DFT results

* rhombohedral AgCuAl$_{4}$ [R-3m, rhombohedral]: PBEsol lowest zone-centre optic mode frequency (negative when imaginary) 85.55 cm⁻¹, phonon-limited in-plane resistivity ρ$_{ab}$ at 300 K 5.582 μΩ-cm, phonon contribution to the c-axis resistivity at 300 K 5.990 μΩ-cm, λ 0.310, average distance an electron travels between collisions at 300 K 18.50 nm
* tetragonal LaCoP [I4$_{1}$md, tetragonal], +1.6% biaxial strain parallel to (001): PBEsol lowest zone-centre optic mode frequency (negative when imaginary) 75.60 cm⁻¹
* CaPd2Sn [R-3m], +1.5% uniaxial strain along [1-100]: PBEsol lowest zone-centre optic mode frequency (negative when imaginary) 74.27 cm⁻¹
* cubic Fr$_{2}$MoCuI$_{6}$ [Fm-3m, cubic], at 1.5 GPa: r2SCAN (remark: not the ground state) lowest zone-centre optic mode frequency (negative when imaginary) 24.88 cm⁻¹
* GaTaO4 [Cmmm]: PET-MAD-S 1.6 (machine-learned potential) lowest zone-centre optic mode frequency (negative when imaginary) 68.54 cm⁻¹
* Ta2AsP [Pmc21]: PET-OMAD-S (machine-learned potential) lowest zone-centre optic mode frequency (negative when imaginary) 102.0 cm⁻¹
* rhombohedral Mg$_{2}$HgZnS$_{4}$ [R3m, rhombohedral]: PBEsol lowest zone-centre optic mode frequency (negative when imaginary) 26.62 cm⁻¹
* rhombohedral CaHfSb$_{2}$ [R3m, rhombohedral], lattice parameters set to CaTiSb$_{2}$ values: PBEsol lowest zone-centre optic mode frequency (negative when imaginary) 122.5 cm⁻¹
* tetragonal Nb$_{4}$N$_{5}$ [I4/m, tetragonal], uniaxially strained by -0.75% along [100]: r2SCAN lowest zone-centre optic mode frequency (negative when imaginary) 130.8 cm⁻¹
* Sn2As2Te5 [P-3m1], +1% biaxial strain in the (0001) plane: rVV10 lowest zone-centre optic mode frequency (negative when imaginary) -48.33 cm⁻¹
* monoclinic BaSn$_{2}$Te$_{3}$ [C2/c, monoclinic]: PET-OMat-S (machine-learned potential) lowest zone-centre optic mode frequency (negative when imaginary) 23.00 cm⁻¹, κ$_{l}$,avg (300 K) 0.510 W/m·K, κ$_{l}$,avg (300 K, no isotope scattering) 0.512 W/m·K
* orthorhombic Fe$_{2}$CoPd [Cmmm, orthorhombic]: PBEsol lowest zone-centre optic mode frequency (negative when imaginary) 112.5 cm⁻¹